{"formula": "ordered Mg0.2Zn0.8Te", "sg": "P3m1, #156", "case": "O_i", "xc": "r2SCAN+rVV10", "binding energy for single-O insertion [eV]": 1.39, "partial atomic volume of a single added O atom [Å³]": 1.3, "net spin moment change of the simulation cell after inserting one oxygen atom [Bohr magnetons]": 0.00}
{"formula": "β-Rh2As", "case": "O_i", "xc": "r2SCAN meta-GGA", "binding energy for single-O insertion [eV]": -0.60, "partial atomic volume of a single added O atom [Å³]": 16.7, "net spin moment change of the simulation cell after inserting one oxygen atom [Bohr magnetons]": 0.00}
{"formula": "Hf3C2N", "sg": "P-3m1, #164", "case": "O_i", "xc": "r2SCAN meta-GGA", "binding energy for single-O insertion [eV]": 0.52, "partial atomic volume of a single added O atom [Å³]": 11.7, "net spin moment change of the simulation cell after inserting one oxygen atom [Bohr magnetons]": 0.00}
{"formula": "DyMn2O5", "sg": "Pbam", "case": "interstitial O", "xc": "r2SCAN+U", "remark": "4f moments left out", "binding energy for single-O insertion [eV]": -0.87, "partial atomic volume of a single added O atom [Å³]": 3.4, "net spin moment change of the simulation cell after inserting one oxygen atom [Bohr magnetons]": 2, "magnitude of ΔV on incorporation of one O atom [Å³]": 3.39}
{"formula": "β-FeNaO2", "case": "O_i", "xc": "r2SCAN+U", "binding energy for single-O insertion [eV]": -1.00, "partial atomic volume of a single added O atom [Å³]": 9.2, "net spin moment change of the simulation cell after inserting one oxygen atom [Bohr magnetons]": 0.00, "magnitude of ΔV on incorporation of one O atom [Å³]": 9.23}
{"formula": "Y2Ba2O5", "sg": "C2/m, #12", "case": "O_i", "xc": "r2SCAN meta-GGA", "binding energy for single-O insertion [eV]": -0.02, "partial atomic volume of a single added O atom [Å³]": 7.3, "net spin moment change of the simulation cell after inserting one oxygen atom [Bohr magnetons]": 0.00}
{"formula": "Hf4AuC2N", "sg": "R-3m", "case": "interstitial O", "xc": "r2SCAN meta-GGA", "binding energy for single-O insertion [eV]": 3.30, "partial atomic volume of a single added O atom [Å³]": 12.3, "net spin moment change of the simulation cell after inserting one oxygen atom [Bohr magnetons]": 0.00}
{"formula": "Pd5Si", "sg": "C2/m, #12", "case": "O_i", "xc": "r2SCAN meta-GGA", "remark": "with the framework broken", "binding energy for single-O insertion [eV]": 0.42}
{"formula": "NiO", "sg": "Fm-3m, #225", "case": "O_i", "xc": "r2SCAN+U", "binding energy for single-O insertion [eV]": -1.94, "partial atomic volume of a single added O atom [Å³]": 11.5, "net spin moment change of the simulation cell after inserting one oxygen atom [Bohr magnetons]": 0.00, "magnitude of ΔV on incorporation of one O atom [Å³]": 11.49}
{"formula": "Al10Pd2La", "sg": "Fmmm, #69", "case": "O_i", "xc": "r2SCAN meta-GGA", "binding energy for single-O insertion [eV]": 4.04, "partial atomic volume of a single added O atom [Å³]": 1.2, "net spin moment change of the simulation cell after inserting one oxygen atom [Bohr magnetons]": 0.00}
{"formula": "Mg5Pr", "sg": "P6/mmm, #191", "case": "O_i", "xc": "r2SCAN meta-GGA", "remark": "4f moments left out", "binding energy for single-O insertion [eV]": 4.49, "partial atomic volume of a single added O atom [Å³]": -1.4, "net spin moment change of the simulation cell after inserting one oxygen atom [Bohr magnetons]": 0.00}
{"formula": "Pd9Si2", "sg": "Pnma", "case": "interstitial O", "xc": "r2SCAN meta-GGA", "binding energy for single-O insertion [eV]": 0.10, "partial atomic volume of a single added O atom [Å³]": 14.5, "net spin moment change of the simulation cell after inserting one oxygen atom [Bohr magnetons]": 0.00}
{"formula": "Al2Ag3Rb", "sg": "Cmcm, #63", "case": "O_i", "xc": "BEEF-vdW", "binding energy for single-O insertion [eV]": 3.23, "partial atomic volume of a single added O atom [Å³]": 11.1, "net spin moment change of the simulation cell after inserting one oxygen atom [Bohr magnetons]": 0.00}
{"formula": "CrB-type YSi", "case": "O_i", "xc": "r2SCAN meta-GGA", "binding energy for single-O insertion [eV]": 4.41, "partial atomic volume of a single added O atom [Å³]": 6.7, "net spin moment change of the simulation cell after inserting one oxygen atom [Bohr magnetons]": 0.00}
{"formula": "Sc3SeS2", "sg": "Immm, #71", "case": "O_i", "xc": "r2SCAN meta-GGA", "binding energy for single-O insertion [eV]": 3.60, "partial atomic volume of a single added O atom [Å³]": 18.4, "net spin moment change of the simulation cell after inserting one oxygen atom [Bohr magnetons]": 0.00}
{"formula": "Hf2B3", "sg": "Cmcm, #63", "case": "O_i", "xc": "r2SCAN meta-GGA", "binding energy for single-O insertion [eV]": 3.03, "partial atomic volume of a single added O atom [Å³]": 9.5, "net spin moment change of the simulation cell after inserting one oxygen atom [Bohr magnetons]": 0.00}
{"formula": "Zr3InN", "sg": "Cmcm", "case": "interstitial O", "xc": "r2SCAN meta-GGA", "binding energy for single-O insertion [eV]": 4.42, "partial atomic volume of a single added O atom [Å³]": 5.4, "net spin moment change of the simulation cell after inserting one oxygen atom [Bohr magnetons]": 0.00}
{"formula": "Cu4Zr3Ge6", "sg": "I4/mmm, #139", "case": "O_i", "xc": "r2SCAN meta-GGA", "binding energy for single-O insertion [eV]": 1.34, "partial atomic volume of a single added O atom [Å³]": 13.2, "net spin moment change of the simulation cell after inserting one oxygen atom [Bohr magnetons]": 0.00}
{"formula": "In3BiTe4", "sg": "I4/mmm, #139", "case": "O_i", "xc": "r2SCAN+rVV10", "binding energy for single-O insertion [eV]": 1.04, "partial atomic volume of a single added O atom [Å³]": 6.7, "net spin moment change of the simulation cell after inserting one oxygen atom [Bohr magnetons]": 0.00}
{"formula": "Ir2Ti2Sc", "sg": "I4/mmm, #139", "case": "O_i", "xc": "r2SCAN meta-GGA", "binding energy for single-O insertion [eV]": 3.56, "partial atomic volume of a single added O atom [Å³]": 4.0, "net spin moment change of the simulation cell after inserting one oxygen atom [Bohr magnetons]": 0.00}
{"formula": "IrO3", "sg": "R-3c, #167", "case": "O_i", "xc": "r2SCAN meta-GGA", "binding energy for single-O insertion [eV]": -2.30, "partial atomic volume of a single added O atom [Å³]": 15.7, "net spin moment change of the simulation cell after inserting one oxygen atom [Bohr magnetons]": 0.47}
{"formula": "Nb3SiC", "sg": "Cmcm, #63", "case": "O_i", "xc": "r2SCAN meta-GGA", "binding energy for single-O insertion [eV]": 2.02, "partial atomic volume of a single added O atom [Å³]": 7.8, "net spin moment change of the simulation cell after inserting one oxygen atom [Bohr magnetons]": 0.00}
{"formula": "δ-Al3FeSi2", "sg": "Pbcn, #60", "case": "O_i", "xc": "DFT (PBEsol)", "binding energy for single-O insertion [eV]": 3.20, "partial atomic volume of a single added O atom [Å³]": 6.3, "net spin moment change of the simulation cell after inserting one oxygen atom [Bohr magnetons]": 0.00}
{"formula": "Ag2Pt3", "sg": "R-3m, #166", "case": "O_i", "xc": "BEEF-vdW", "binding energy for single-O insertion [eV]": -0.90, "partial atomic volume of a single added O atom [Å³]": 16.6, "net spin moment change of the simulation cell after inserting one oxygen atom [Bohr magnetons]": 0.00}
{"formula": "HfY4N5", "sg": "I4/m, #87", "case": "O_i", "xc": "r2SCAN meta-GGA", "binding energy for single-O insertion [eV]": 2.13, "partial atomic volume of a single added O atom [Å³]": 17.3, "net spin moment change of the simulation cell after inserting one oxygen atom [Bohr magnetons]": 0.00}
{"formula": "L12 Al3Hf", "case": "O_i", "xc": "r2SCAN meta-GGA", "binding energy for single-O insertion [eV]": 3.12, "partial atomic volume of a single added O atom [Å³]": 10.6, "net spin moment change of the simulation cell after inserting one oxygen atom [Bohr magnetons]": 0.00}
{"formula": "ilmenite-type MnNiO3", "case": "O_i", "xc": "r2SCAN meta-GGA", "binding energy for single-O insertion [eV]": -2.89, "partial atomic volume of a single added O atom [Å³]": 8.2, "net spin moment change of the simulation cell after inserting one oxygen atom [Bohr magnetons]": 0.00, "magnitude of ΔV on incorporation of one O atom [Å³]": 8.21}
{"formula": "La2Ir2Si", "sg": "C2/c", "case": "interstitial O", "xc": "r2SCAN meta-GGA", "binding energy for single-O insertion [eV]": 4.38, "partial atomic volume of a single added O atom [Å³]": 6.7, "net spin moment change of the simulation cell after inserting one oxygen atom [Bohr magnetons]": 0.00}
{"formula": "Zr6N", "sg": "P-31m, #162", "case": "O_i", "xc": "r2SCAN meta-GGA", "binding energy for single-O insertion [eV]": 6.23, "partial atomic volume of a single added O atom [Å³]": 0.8, "net spin moment change of the simulation cell after inserting one oxygen atom [Bohr magnetons]": 0.00}
{"formula": "ordered Cd0.5Zn0.5Te", "sg": "P-4m2, #115", "case": "O_i", "xc": "r2SCAN+rVV10", "binding energy for single-O insertion [eV]": 0.44, "partial atomic volume of a single added O atom [Å³]": 12.0, "net spin moment change of the simulation cell after inserting one oxygen atom [Bohr magnetons]": 0.00}
{"formula": "Ti3GaC", "sg": "Cmcm", "case": "interstitial O", "xc": "r2SCAN meta-GGA", "binding energy for single-O insertion [eV]": 4.20, "partial atomic volume of a single added O atom [Å³]": 6.1, "net spin moment change of the simulation cell after inserting one oxygen atom [Bohr magnetons]": 0.00}
{"formula": "Ti4MoGe3", "sg": "P6322", "case": "interstitial O", "xc": "r2SCAN meta-GGA", "binding energy for single-O insertion [eV]": 5.56, "partial atomic volume of a single added O atom [Å³]": -3.6, "net spin moment change of the simulation cell after inserting one oxygen atom [Bohr magnetons]": 0.00}